Simulation summary

crystal & symmetry & case & functional & atomic volume [Å³/atom] \\
\hline
In$_{2}$Ga$_{2}$Se$_{3}$Te & P3m1 & biaxially strained by -2.4% in the (0001) plane & PET-MAD-S 1.6+D3(BJ) (machine-learned potential) & 27 \\
L10 PtNi & - & at p = 4 GPa & GGA-PBEsol & 13 \\